{"formula": "CuGaSSe", "sg": "I212121", "case": "(011) facet, Cu termination above Se, from the bulk band edges", "xc": "r2SCAN", "CBM depth below vacuum [eV]": 4.15}
{"formula": "ordered CaI1.5Cl0.5", "sg": "C2/m", "xc": "r²SCAN+rVV10", "monolayer thickness excluding van der Waals radii [Å]": 4.25, "interlayer d-spacing of the bulk [Å]": 6.95, "closest atomic contact between neighboring layers [Å]": 4.15}
{"formula": "I3O9Sm", "sg": "P21/c", "case": "Er_Sm, equilibrated with the crystal's decomposition phases", "xc": "r²SCAN with HSE06 band edges", "ΔE_f(q = 0) with the Fermi energy at the VBM [eV]": 0.17, "ΔE_f(q = -1) with the Fermi energy at the VBM [eV]": 4.35, "ΔE_f(q = -2) with the Fermi energy at the VBM [eV]": 7.53}
{"formula": "diamond cubic Si", "case": "B_Si-C_i complex", "xc": "r2SCAN", "E_bind for (B_Si-C_i)^{0} formed from B_Si^{-} + C_i^{+} (positive means attraction) [eV]": 1.79, "E_bind for (B_Si-C_i)^{-} formed from B_Si^{-} + C_i^{0} (positive means attraction) [eV]": 1.08}
{"formula": "LaAgTiO4", "sg": "P4/nmm", "case": "(100) surface, ending in LaAgTiO4 over LaAgTiO4, from the bulk band edges", "xc": "HSE06", "E_vac − E_VBM [eV]": 6.21}
{"formula": "zinc-blende GaAs", "sg": "F-43m", "case": "C on As's site next to Si on As's site", "xc": "HSE06", "μ_spin(q = -2) [Bohr magnetons]": 0}
{"formula": "Ba2InSe5Tm", "sg": "Cmc21", "case": "(100) facet, half a plane of Ba2InSe5Tm termination above Ba2InSe5Tm, from the bulk band edges", "xc": "HSE06", "remark": "4f levels left out", "E_vac − E_VBM [eV]": 5.28}
{"formula": "SrMo6S8", "sg": "R-3", "case": "(10-11) surface, ending in Sr over S", "xc": "r2SCAN", "work function Φ [eV]": 2.57}